Simulation summary

crystal	symmetry	theory	result
Cs2Ag2PaTe4	C222	r2SCAN+rVV10	hole effective mass along a 31 mₑ
Rb2PmBiS4 (rubidium promethium bismuth sulfide)	P2/m, #10	r2SCAN+rVV10	hole effective mass along a 0.32 mₑ; effective mass of holes in the b direction 2.4 mₑ; hole effective mass perpendicular to the ab plane 3.8 mₑ
Cs2Pd3P4O14	Cmc2_1, #36	r2SCAN	hole effective mass along a 7.9 mₑ; effective mass of holes in the b direction 12 mₑ; c-axis hole effective mass 14 mₑ
SnON	C2/m, #12	r2SCAN+rVV10	effective mass of holes in the b direction 0.42 mₑ; effective mass of holes in a direction inclined at 16° to [10−1] 2.9 mₑ; effective mass of holes in a direction inclined at 19° to [101] 3.4 mₑ
Cs3BiAs2O8	P-3m1, #164	r2SCAN	valence-band hole effective mass within the ab plane 1.6 mₑ; c-axis hole effective mass 2.4 mₑ
AuO2H	P-1, #2	r2SCAN	effective mass of holes in a direction inclined at 24° to [101] 0.90 mₑ; effective mass of holes in a direction inclined at 11° to [11−1] 1.8 mₑ; effective mass of holes in a direction inclined at 11° to [011] 3.2 mₑ
Bi4Po2O9Br2	P4mm	r2SCAN+rVV10	valence-band hole effective mass within the ab plane 2.0 mₑ; c-axis hole effective mass 9.4 mₑ
Rb3K3MnBr8	R-3m	r2SCAN+U+rVV10	valence-band hole effective mass within the ab plane 12 mₑ; c-axis hole effective mass 23 mₑ
SnAsO5H	P-1, #2	r2SCAN	effective mass of holes in a direction inclined at 25° to [111] 1.9 mₑ; effective mass of holes in a direction inclined at 9° to [1−1−1] 3.3 mₑ; effective mass of holes in a direction inclined at 10° to [1−11] 4.2 mₑ
CuScOS	P4/nmm	r2SCAN	valence-band hole effective mass within the ab plane 0.82 mₑ; c-axis hole effective mass 2.9 mₑ
TaRb2Br4Cl2	C2/m, #12	r2SCAN+rVV10	effective mass of holes in the b direction 7.6 mₑ; effective mass of holes at 13° to the c-axis 25 mₑ
LiCu2O2 (lithium copper oxide)	Pnma, #62	r2SCAN	effective mass of holes in the b direction 1.8 mₑ; hole effective mass along a 1.9 mₑ; c-axis hole effective mass 16 mₑ
Sc2Te3 (scandium telluride)	Fdd2, #43	r2SCAN+rVV10	c-axis hole effective mass 0.54 mₑ; hole effective mass along a 0.72 mₑ; effective mass of holes in the b direction 0.96 mₑ
AsS2	C2/m, #12	r2SCAN+rVV10	effective mass of holes in the b direction 0.21 mₑ; hole effective mass along a 0.24 mₑ; hole effective mass perpendicular to the ab plane 22 mₑ
C12H11NO2	P-1, #2	r2SCAN+rVV10	hole effective mass along a 3.2 mₑ
Tl3YPu2Te6	C2/m	r2SCAN+rVV10	hole effective mass at 6° from the normal to the ab plane 0.50 mₑ; effective mass of holes in the b direction 0.67 mₑ; hole band mass in a direction inclined at 6° to [100] 0.76 mₑ